{"formula": "ordered InSb0.25P0.75", "sg": "P-43m", "xc": "PBEsol", "ΔE_mix vs. F-43m InP and F-43m InSb [meV per atom]": 41.50}